Formula & Space group & Theory & Result \\
\hline
Sc2PdPt2Zn & Ibam & DFT (r2SCAN) & ħω_p (intraband, unscreened) 3.12 eV; lowest unscreened intraband plasma energy over electric-field directions 2.47 eV; first (lowest) plasmon energy 11.11 eV; −ε$_1$/ε$_2$ at 633 nm 0.09; solar absorptance of an opaque sample 40 %; fraction of daylight transmitted by a 10-nm-thick film 21 % \\
Zr2Au3Ga & Fmmm & DFT (r2SCAN) & imaginary part of the interband dielectric function at 3 eV 12; imaginary part of the interband dielectric function at 5 eV 9.4 \\